Relaxed structures from a DFT study of these cases:
- solid FeNi2(acac)3(hfac)4; molecular crystal, an ordered model of a disordered crystal
- gaseous FeNi2(acac)3(hfac)4; an ordered model of a disordered crystal

They can include metastable forms, forms that only their symmetry keeps from distorting, and reference structures, such as a clean host or a free molecule. Many lattices were held, and may come from another functional.

The crystal (FeNi2C35H25O14F24, net moment 18 μB), relaxed in rev-vdW-DF2 with the lattice free:
{"group": "P2_1", "cell": {"a": 9.716, "b": 20.657, "c": 11.992, "beta": 102.68}, "sites": [["C", "2a", 0.0113, 0.0673, 0.2083], ["C", "2a", 0.0176, 0.3938, 0.5987], ["C", "2a", 0.0344, 0.1315, 0.6355], ["C", "2a", 0.0624, 0.0829, 0.1111], ["C", "2a", 0.0894, 0.805, 0.0877], ["C", "2a", 0.111, 0.9121, 0.4887], ["C", "2a", 0.121, 0.895, 0.6037], ["C", "2a", 0.126, 0.5999, 0.776], ["C", "2a", 0.1655, 0.2371, 0.386], ["C", "2a", 0.18, 0.0519, 0.0856], ["C", "2a", 0.1802, 0.1057, 0.641], ["C", "2a", 0.1921, 0.8526, 0.1633], ["C", "2a", 0.1931, 0.4669, 0.036], ["C", "2a", 0.2057, 0.4772, 0.4101], ["C", "2a", 0.2193, 0.0675, 0.9707], ["C", "2a", 0.2397, 0.9023, 0.6925], ["C", "2a", 0.2425, 0.8717, 0.8064], ["C", "2a", 0.2937, 0.4176, 0.1077], ["C", "2a", 0.298, 0.1373, 0.7068], ["C", "2a", 0.3047, 0.2753, 0.4004], ["C", "2a", 0.3071, 0.7368, 0.4682], ["C", "2a", 0.3155, 0.3581, 0.058], ["C", "2a", 0.3368, 0.8391, 0.184], ["C", "2a", 0.3542, 0.4935, 0.4671], ["C", "2a", 0.3805, 0.5437, 0.5478], ["C", "2a", 0.3948, 0.2423, 0.0644], ["C", "2a", 0.3994, 0.3096, 0.1197], ["C", "2a", 0.4077, 0.3585, 0.7186], ["C", "2a", 0.4284, 0.245, 0.4592], ["C", "2a", 0.4356, 0.8776, 0.2577], ["C", "2a", 0.437, 0.1144, 0.7207], ["C", "2a", 0.4401, 0.7758, 0.5224], ["C", "2a", 0.4456, 0.6445, 0.1924], ["C", "2a", 0.4763, 0.1073, 0.2896], ["C", "2a", 0.487, 0.0622, 0.3886], ["F", "2a", 0.0131, 0.2856, 0.8581], ["F", "2a", 0.0237, 0.8341, 0.988], ["F", "2a", 0.0783, 0.4759, 0.083], ["F", "2a", 0.0808, 0.2472, 0.2813], ["F", "2a", 0.0925, 0.2567, 0.4658], ["F", "2a", 0.1078, 0.6279, 0.6707], ["F", "2a", 0.1392, 0.1157, 0.9119], ["F", "2a", 0.1454, 0.4485, 0.9258], ["F", "2a", 0.1538, 0.7507, 0.0596], ["F", "2a", 0.1747, 0.6464, 0.8549], ["F", "2a", 0.1864, 0.1721, 0.3994], ["F", "2a", 0.2029, 0.0142, 0.9018], ["F", "2a", 0.2154, 0.7724, 0.3896], ["F", "2a", 0.23, 0.5546, 0.7827], ["F", "2a", 0.2381, 0.7193, 0.5513], ["F", "2a", 0.2573, 0.5256, 0.0357], ["F", "2a", 0.3008, 0.2045, 0.1053], ["F", "2a", 0.3355, 0.6815, 0.4156], ["F", "2a", 0.3368, 0.3956, 0.7817], ["F", "2a", 0.346, 0.3677, 0.6066], ["F", "2a", 0.3514, 0.2435, 0.9485], ["F", "2a", 0.3572, 0.0858, 0.9873], ["F", "2a", 0.3865, 0.2953, 0.7433], ["F", "2a", 0.4777, 0.7124, 0.91], ["Fe", "2a", 0.3517, 0.003, 0.5613], ["H", "2a", 0.0054, 0.1183, 0.0512], ["H", "2a", 0.0115, 0.8627, 0.3356], ["H", "2a", 0.0224, 0.5982, 0.3184], ["H", "2a", 0.0239, 0.6332, 0.4542], ["H", "2a", 0.0319, 0.8688, 0.6236], ["H", "2a", 0.0363, 0.1799, 0.674], ["H", "2a", 0.0657, 0.4376, 0.6434], ["H", "2a", 0.0939, 0.3685, 0.5596], ["H", "2a", 0.1294, 0.4992, 0.454], ["H", "2a", 0.1381, 0.875, 0.8273], ["H", "2a", 0.186, 0.4953, 0.3213], ["H", "2a", 0.1912, 0.4245, 0.4041], ["H", "2a", 0.2603, 0.3485, 0.9705], ["H", "2a", 0.2691, 0.8199, 0.8027], ["H", "2a", 0.28, 0.18, 0.7549], ["H", "2a", 0.289, 0.5674, 0.5685], ["H", "2a", 0.3221, 0.8951, 0.8736], ["H", "2a", 0.3453, 0.6407, 0.2199], ["H", "2a", 0.3723, 0.7962, 0.1459], ["H", "2a", 0.3749, 0.1329, 0.2728], ["H", "2a", 0.4221, 0.1958, 0.4902], ["H", "2a", 0.4344, 0.6173, 0.1116], ["H", "2a", 0.4361, 0.6422, 0.6956], ["H", "2a", 0.4689, 0.695, 0.1753], ["H", "2a", 0.4824, 0.0791, 0.2127], ["Ni", "2a", 0.2311, 0.9737, 0.2912], ["Ni", "2a", 0.4568, 0.3827, 0.3297], ["O", "2a", 0.0606, 0.0271, 0.2868], ["O", "2a", 0.1299, 0.8994, 0.2], ["O", "2a", 0.1873, 0.0529, 0.5846], ["O", "2a", 0.2106, 0.9433, 0.4547], ["O", "2a", 0.2618, 0.0106, 0.1445], ["O", "2a", 0.2894, 0.3316, 0.3568], ["O", "2a", 0.3429, 0.437, 0.2088], ["O", "2a", 0.3525, 0.9336, 0.6807], ["O", "2a", 0.3683, 0.0408, 0.4092], ["O", "2a", 0.4123, 0.8325, 0.5507], ["O", "2a", 0.4143, 0.9284, 0.31], ["O", "2a", 0.4556, 0.4604, 0.4397], ["O", "2a", 0.4711, 0.0662, 0.6641], ["O", "2a", 0.4751, 0.3116, 0.2205]]}

A free molecule (35 C, 24 F, 1 Fe, 25 H, 2 Ni and 14 O atoms, net moment 9 μB), relaxed in rev-vdW-DF2:
101
pbc="F F F"
H -5.712 1.685 0.027
H -1.569 -3.41 -2.197
H 0.229 3.632 2.236
H 0.175 4.181 -5.398
H 4.961 0.653 -1.888
H 4.237 -2.706 1.691
H -1.786 -3.919 5.401
H -4.54 1.278 3.273
H -5.615 2.343 2.305
H -3.979 2.888 2.807
H -4.516 1.198 -3.175
H -6.026 1.007 -2.223
H -5.046 -0.421 -2.699
H -0.752 -0.789 -4.195
H -0.529 -2.568 -4.044
H 0.825 -1.426 -3.731
H -1.411 -4.484 0.758
H -2.946 -3.681 1.156
H -2.736 -4.498 -0.437
H 0.731 4.549 -0.718
H -0.419 5.143 0.509
H -1.01 4.513 -1.074
H -0.079 0.847 4.227
H 0.807 2.406 4.062
H 1.592 0.842 3.667
F -1.947 1.1 -5.875
F -1.676 3.191 -6.484
F -3.011 2.7 -4.808
F 3.506 4.547 -3.771
F 2.012 5.594 -4.991
F 2.036 5.87 -2.81
F 3.627 -1.09 -4.862
F 5.381 -0.009 -4.098
F 3.907 1.034 -5.349
F 3.394 0.89 1.631
F 5.266 0.89 0.485
F 4.098 2.742 0.686
F 3.308 -2.673 5.225
F 3.832 -0.607 4.685
F 4.995 -2.284 3.873
F 2.53 -4.284 -0.816
F 4.304 -2.99 -0.691
F 2.503 -2.287 -1.73
F -0.764 -6.27 2.769
F 1.015 -5.776 3.963
F -0.93 -6.051 4.947
F -2.953 -2.181 6.487
F -2.071 -0.232 5.985
F -3.794 -0.987 4.847
O -2.725 1.078 1.357
O -2.986 0.238 -1.213
O -0.729 1.592 -3.492
O 1.502 3.125 -2.521
O 1.973 0.565 -3.384
O 1.937 1.205 -0.588
O 1.59 -1.518 3.351
O 1.156 -2.082 0.569
O -0.053 -3.594 2.564
O -1.277 -1.187 3.551
C -4.685 1.323 0.041
C -1.359 -2.537 -1.579
C -0.009 2.763 1.622
C 0.251 3.525 -4.536
C 3.879 0.741 -1.922
C 3.202 -2.388 1.787
C -1.383 -3.369 4.556
C -3.952 1.447 1.232
C -4.173 0.73 -1.125
C -0.66 -1.48 -2.191
C -1.7 -2.621 -0.229
C -0.332 3.001 0.286
C 0.163 1.499 2.22
C -0.675 2.482 -4.392
C 1.259 3.76 -3.593
C 3.217 0.5 -3.131
C 3.187 1.077 -0.751
C 2.748 -1.93 3.029
C 2.372 -2.425 0.66
C -0.592 -4.047 3.621
C -1.678 -2.004 4.432
O -0.348 -0.398 -1.547
O -1.537 -1.634 0.613
O -0.667 2.051 -0.547
O -0.081 0.397 1.582
C -4.577 2.028 2.468
C -5.007 0.629 -2.369
C -0.257 -1.592 -3.625
C -2.244 -3.896 0.338
C -0.266 4.389 -0.274
C 0.652 1.411 3.628
C -1.826 2.372 -5.41
C 2.211 4.952 -3.808
C 4.051 0.105 -4.364
C 4.002 1.39 0.52
C 3.739 -1.88 4.207
C 2.944 -2.993 -0.653
C -0.319 -5.548 3.839
C -2.627 -1.356 5.457
Fe -1.46 0.294 0.051
Ni 0.667 1.356 -2.106
Ni 0.025 -1.643 2.134

A free molecule (35 C, 24 F, 1 Fe, 25 H, 2 Ni and 14 O atoms, net moment 9 μB), relaxed in rev-vdW-DF2:
101
pbc="F F F"
H -1.518 -4.649 3.441
H -3.295 -1.526 -2.359
H 2.922 0.375 3.145
H -3.892 3.459 4.445
H 0.125 5.115 -1.179
H 2.309 2.337 -4.101
H 3.441 -4.719 -3.594
H 0.75 -5.247 3.806
H 1.865 -3.838 3.784
H 1.774 -4.899 2.372
H -4.17 -2.464 2.986
H -3.834 -4.218 3.171
H -4.246 -3.519 1.568
H -4.291 0.701 -0.011
H -4.466 0.339 -1.764
H -3.498 1.741 -1.191
H -2.294 -3.557 -3.112
H -0.792 -2.814 -3.721
H -0.691 -4.074 -2.469
H 1.454 0.969 4.925
H -0.332 0.905 4.69
H 0.607 2.277 4.06
H 4.014 -1.56 0.583
H 4.523 -0.177 1.617
H 4.085 0.057 -0.111
F -5.793 0.975 2.378
F -5.702 1.942 4.347
F -4.744 -0.011 4.039
F -1.307 5.895 3.382
F -2.581 5.307 5.07
F -0.497 4.618 4.979
F -3.444 4.577 -1.974
F -1.891 6.122 -1.816
F -3.292 5.802 -0.155
F 2.879 2.478 -0.375
F 2.444 4.413 -1.318
F 2.603 4.264 0.871
F 5.263 0.215 -4.114
F 5.405 1.442 -2.296
F 4.653 2.324 -4.161
F 0.056 3.239 -4.079
F -1.386 2.095 -2.882
F -0.771 1.354 -4.855
F 0.816 -3.433 -5.812
F 2.601 -2.183 -6.106
F 2.811 -4.351 -5.827
F 4.422 -5.727 -1.695
F 4.789 -4.198 -0.163
F 2.976 -5.436 -0.067
O 0.566 -2.595 1.861
O -2.061 -2.06 1.425
O -3.084 1.224 2.098
O -1.104 3.243 2.618
O -2.287 3.201 0.124
O 0.397 2.259 0.525
O 3.244 -0.277 -2.238
O 0.417 0.235 -2.33
O 1.511 -1.993 -3.543
O 2.57 -2.808 -0.998
C -1.241 -3.815 2.798
C -2.464 -1.319 -1.684
C 2.091 0.161 2.473
C -3.245 3.017 3.693
C -0.258 4.258 -0.631
C 2.133 1.483 -3.452
C 2.936 -3.884 -3.117
C 0.124 -3.568 2.578
C -2.268 -3.049 2.224
C -2.565 -0.162 -0.889
C -1.351 -2.155 -1.775
C 0.812 0.488 2.925
C 2.418 -0.301 1.184
C -3.668 1.858 3.027
C -2.006 3.615 3.431
C -1.641 4.113 -0.483
C 0.649 3.326 -0.108
C 3.231 0.75 -2.988
C 0.817 1.162 -3.093
C 2.187 -3.005 -3.907
C 3.047 -3.727 -1.728
O -1.628 0.187 -0.062
O -0.306 -2.041 -0.998
O -0.273 0.245 2.238
O 1.509 -0.567 0.299
C 1.176 -4.452 3.183
C -3.711 -3.348 2.515
C -3.781 0.699 -0.988
C -1.288 -3.222 -2.825
C 0.628 1.188 4.236
C 3.851 -0.494 0.811
C -4.994 1.201 3.455
C -1.608 4.873 4.225
C -2.565 5.169 -1.118
C 2.155 3.622 -0.248
C 4.646 1.197 -3.401
C -0.326 1.981 -3.726
C 2.114 -3.254 -5.426
C 3.823 -4.785 -0.92
Fe -0.382 -1.194 0.828
Ni -1.398 1.821 1.248
Ni 1.59 -1.236 -1.697
